{"compound": "LiNb8O14", "space_group": "Pmc21", "method": "r2SCAN", "remark": "with most of the surface rearranged", "elongation of the equilibrium crystal shape": 1.13, "flatness of the Wulff construction": 1.07, "fraction of the Wulff shape covered by the predominant {hkl} family [%]": 38, "Wulff-averaged surface energy [J m-2]": 1.089, "formation energy of a 5 nm nanoparticle [eV/atom]": -2.521, "Wulff shape sphericity Ψ": 0.91}
{"compound": "Hg8Tl", "space_group": "I4/mmm", "method": "r²SCAN+rVV10", "elongation of the equilibrium crystal shape": 1, "flatness of the Wulff construction": 1.019, "Wulff-averaged surface energy [J m-2]": 0.44, "formation energy of a 5 nm nanoparticle [eV/atom]": 0.062, "Wulff shape sphericity Ψ": 0.97}
{"compound": "rubidium ruthenate (Rb2RuO4)", "space_group": "Pnma", "method": "r2SCAN", "elongation of the equilibrium crystal shape": 1.04, "flatness of the Wulff construction": 1.08, "Wulff-averaged surface energy [J m-2]": 0.27, "formation energy of a 5 nm nanoparticle [eV/atom]": -1.434}
{"compound": "Ba2Ni5Ge4", "space_group": "C2/m", "method": "r²SCAN+rVV10", "elongation of the equilibrium crystal shape": 1.06, "flatness of the Wulff construction": 1.61, "fraction of the Wulff shape covered by the predominant {hkl} family [%]": 40, "Wulff-averaged surface energy [J m-2]": 1.01, "formation energy of a 5 nm nanoparticle [eV/atom]": -0.320, "Wulff shape sphericity Ψ": 0.88}
{"compound": "BaNb7O9", "space_group": "P4/mmm", "method": "r2SCAN", "elongation of the equilibrium crystal shape": 1, "flatness of the Wulff construction": 1.36, "fraction of the Wulff shape covered by the predominant {hkl} family [%]": 52, "Wulff-averaged surface energy [J m-2]": 1.382, "formation energy of a 5 nm nanoparticle [eV/atom]": -2.354}
{"compound": "MnPd2", "space_group": "Pnma", "method": "r2SCAN", "elongation of the equilibrium crystal shape": 1.01, "flatness of the Wulff construction": 1.01, "fraction of the Wulff shape covered by the predominant {hkl} family [%]": 31, "Wulff-averaged surface energy [J m-2]": 1.633, "formation energy of a 5 nm nanoparticle [eV/atom]": -0.261, "Wulff shape sphericity Ψ": 0.94}
{"compound": "BaMg12", "space_group": "I4/mmm", "method": "r²SCAN+rVV10", "elongation of the equilibrium crystal shape": 1, "flatness of the Wulff construction": 1.079, "fraction of the Wulff shape covered by the predominant {hkl} family [%]": 19, "Wulff-averaged surface energy [J m-2]": 0.82, "formation energy of a 5 nm nanoparticle [eV/atom]": 0.115, "Wulff shape sphericity Ψ": 0.98}
{"compound": "CaMoO3", "space_group": "Pnma", "method": "r2SCAN", "elongation of the equilibrium crystal shape": 1.003, "flatness of the Wulff construction": 1.05, "fraction of the Wulff shape covered by the predominant {hkl} family [%]": 23, "Wulff-averaged surface energy [J m-2]": 1.40, "formation energy of a 5 nm nanoparticle [eV/atom]": -2.484, "Wulff shape sphericity Ψ": 0.96}